Computed values

bridgmanite (magnesium metasilicate) (Pnma), interstitial hydrogen atom by r2SCAN → relaxation volume of one H interstitial 32.6 Å3, change in total magnetic moment of the cell on adding one H atom 1 Bohr magnetons
wurtzite-derived BeCN2, interstitial hydrogen atom by r2SCAN → relaxation volume of one H interstitial 6.8 Å3, change in total magnetic moment of the cell on adding one H atom 1 Bohr magnetons